Calculated properties

Task: estimate the r2SCAN on HSE06 geometries result for a Cl atom occupying an O lattice site complexed with an O-site vacancy in baddeleyite (O₂Zr) (charge -2, spin 1/2, on the O site with 4 Zr at a mean 2.21 Å and the O site with 3 Zr at a mean 2.09 Å, about C1 symmetry, nucleus: Zr with 6 O at 2.06 to 2.26 Å, 3.47 Å from the atom with the most spin) (remark: hardly checked against measurements for such a metal; the orbital term is left out, and may be large; the isotropic part lacks core polarization; in a test radical the isotropic part was over 25% off the all-electron value).
Answer: axial ⁹¹Zr hyperfine coupling b (A∥ = a + 2b) -4.35 MHz